Computed values

## K₄PaPu₃Te₈ (R3̄m, rhombohedral)
r2SCAN+rVV10 results
formation enthalpy: -1.41 eV per atom

## Cs₂Li₂PuO₄ (C2/m, monoclinic)
r2SCAN+U results
formation enthalpy: -2.35 eV per atom